Computed values

α-quartz SiO2, H_{i}–F_{i} center, charge +1, spin 1/2, about C1 symmetry, nucleus: H with 1 O at 1.01 Å, part of the defect, 4.11 Å from the atom with the most spin
functional: r²SCAN on HSE06 geometries
remark: HSE06, which gave the structure, may spread the hole too far
isotropic hyperfine constant a of the ¹H nucleus: 1.32 MHz
axial component b of the ¹H hyperfine tensor (with A∥ = a + 2b): 1.10 MHz
net spin within the atom's Voronoi cell: 0.000 electrons

Mg:ZrO2 in the antipolar Pbca phase, 3.12 cation% Mg, with compensating V_O on 1.56% of O sites, on a (111) polar-phase template at +3% epitaxial strain, in its own energetically favored orientation, one Zr31MgO63 quasirandom configuration
functional: HSE06 on r²SCAN+rVV10 geometries
remark: not checked against measurements; the polar phase is strongly distorted
energy relative to the polar o-phase (Pca2_1) film: 19.7 meV per formula unit

O-deficient, Mg-doped monoclinic Hf0.5Zr0.5O2 (P21/c), 3.12% of cation sites holding Mg and 1.56% of O sites empty for charge neutrality, on a (111) polar-phase template at -2% epitaxial strain, in its own energetically favored orientation, one Zr16Hf15MgO63 quasirandom configuration
functional: r²SCAN+rVV10
remark: not checked against measurements; the monoclinic phase is strongly distorted
energy relative to the polar o-phase (Pca2_1) film: 11.4 meV per formula unit

WSSe/WSe2 heterobilayer with AbA CaC stacking (WSSe on top, Se-W-S from bottom to top), sites labeled bottom to top, uppercase for anions and lowercase for cations, strained to the same lattice parameter
functional: rev-vdW-DF2
remark: not checked against measurements
energy of the valence band top measured from the vacuum level above: -5.864 eV
conduction band minimum relative to the top vacuum level: -4.510 eV

B at the Σ7 (0001) twist grain boundary in hcp Ru, interstitial, 0.75 solute atoms per nm²
functional: PBEsol + Landauer transport
remark: the same calculation in r2SCAN missed its lab check on pure metals' clean boundaries; the solute changed the boundary's structure; may not be converged
added area-specific resistance vs. the undoped boundary: -0.017 fΩ m²
area-normalized resistance: 0.608 fΩ m²
R̄: 50.5 %
G/A (Landauer): 0.8300 ×10¹⁵ S/m²

a-InGaZnO4 at a low density of 5.53 g/cm³, O atom (bonded to 2 In, 1 Ga and 1 Zn; to 1 In, 1 Ga and 1 Zn without the defect; 3.11 Å from the defect) at an O vacancy holding one H (charge +1; as H on metal; the missing O was bonded to 2 In and 1 Ga; nearest metals In at 2.0 Å, In at 2.2 Å, Ga at 2.9 Å, Ga at 3.1 Å and Zn at 3.2 Å)
functional: DFT (r2SCAN)
remark: not checked against measurements; a learned potential made the glass; without the cell's charged background, about 0.2 eV higher per unit of positive charge; with the core hole its sign may differ
initial-state O 1s core-level binding energy shift relative to the O average in the defect-free film: 0.14 eV
initial-state O 1s core-level binding energy shift relative to the same atom in the defect-free structure: 0.06 eV

H/Si(100)-(2×1) at one H per dimer atom, reaction Si-H* + SiH4 → Si-SiH3* + H2, 1.18 nm² surface unit cell
functional: r²SCAN+rVV10
remark: not checked against measurements
E(adsorbed products) − E(separated reactants): -0.19 eV
reaction energy between isolated reactants and isolated products: -0.17 eV
gaseous product desorption energy: 0.02 eV

the gas-phase silylation WF6 + Si2H6 → W(SiH3)F5 + SiH3F
functional: transition-state theory with Eckart tunneling on ωB97M-V//ωB97X-D3(BJ)
remark: not checked against measurements
log10 k_HPL at 100 °C (k in cm³/molecule/s): -41.9
log10 k_HPL at 200 °C (k in cm³/molecule/s): -36.1
log10 k_HPL at 300 °C (k in cm³/molecule/s): -32.3
log10 k_HPL at 400 °C (k in cm³/molecule/s): -29.6

sinoite (Si2N2O), v_{O}–v_{O} center, charge -1, spin 1/2, about Cs symmetry, nucleus: N with 3 Si at 1.72 to 1.83 Å, 1.83 Å from the atom with the most spin, mean of 2 alike
functional: DD-PBE0 on HSE06 geometries
a_iso(¹⁴N): 16.0 MHz
¹⁴N dipolar HFCC A_dip (A∥ = A_iso + 2A_dip): 0.84 MHz
e²Qq/h (¹⁴N): -2.38 MHz
net spin within the atom's Voronoi cell: 0.024 electrons

bare TiN(100) surface, reaction TiCl4 → TiCl4* (between the inhibitors) at a full inhibitor layer of acetylacetone (enol) (bound by Hacac → C5H7O2* + ½ H2; 3.4 per nm²), less one molecule per cell,, 1.78 nm² surface unit cell
functional: rev-vdW-DF2//r²SCAN+rVV10
remark: not checked against measurements; the top may be a constrained point on the way into the layer
apparent activation energy relative to the separated reactants: -0.49 eV

short-circuited Pt(001)/PbTiO3(001)/Pt(001) capacitor with a tetragonal P4mm film, 17 cation planes thick, ending in TiO2, fcc Pt strained to fit the film, abrupt single-domain model, with Hf in place of all the outermost cations at its top interface, polarized away from the top interface, planes counted from the interface that the polarization points away from
functional: r²SCAN+rVV10
remark: not checked against measurements
average Bader charge of the cations in cation plane 7: 2.29 e
average Bader charge of the cations in cation plane 8: 1.43 e
average Bader charge of the cations in cation plane 9: 2.29 e
average Bader charge of the cations in cation plane 10: 1.43 e
average Bader charge of the cations in cation plane 11: 2.29 e
average Bader charge of the cations in cation plane 12: 1.43 e

a-HfO2 with an OH site density of 6.7 sites/nm², reaction OH* + benzotriazole → C6H4N3* + H2O, 1.19 nm² surface unit cell
functional: rev-vdW-DF2//r²SCAN+rVV10
remark: not checked against measurements; one patch of a glass that a learned potential made; other bonds change too
E(adsorbed products) − E(separated reactants): -0.99 eV
reaction energy between isolated reactants and isolated products: 0.79 eV
gaseous product desorption energy: 1.78 eV

Ag (Fm-3m), bound vacancy–fluorine pair, equilibrium vacancies, 1 bar F2, compound formation excluded
functional: PBEsol on rescaled r²SCAN geometries
remark: not checked against measurements; it has a very soft mode at the vacancy, so its vibrations are rough; beyond the dilute limit, so only a formal value
log₁₀ ceq (dissolved F atoms per host atom, T = 100 °C): 15.6
log₁₀ ceq (dissolved F atoms per host atom, T = 400 °C): 8.0
log₁₀ ceq (dissolved F atoms per host atom, T = 800 °C): 4.6

[AuCl(OH)]⁻ in aqueous solution, singlet state, linear geometry
functional: ωB97M-V/SMD//B3LYP-D4 with 12 explicit outer waters
total IAO charge on the outer water molecules: -0.23 e

fluorine-doped silicate glass (SiOF) with 7 at% F (Si36F8O68 supercell), reaction Si-O + NH3 → Si-NH2 + H-O of one molecule with one Si-O bond, one bond selected for low TS and product energies, r = 1.63 Å, CN(attacked Si) = 4 O, CN(leaving O) = 2 Si, angle at the leaving atom 123°
functional: rev-vdW-DF2 on r²SCAN+rVV10 geometries
remark: the same calculation in r2SCAN+rVV10 missed its lab check on reaction energies; the glass is a bond-switching model
ΔE_rxn (vs. free molecule + empty glass, negative = favourable): -0.09 eV

gaseous GeH3, name: germyl radical
functional: ωB97M-V without VV10//ωB97X-D3(BJ)
remark: not checked against measurements
mean static electronic polarisability: 5.57 Å^3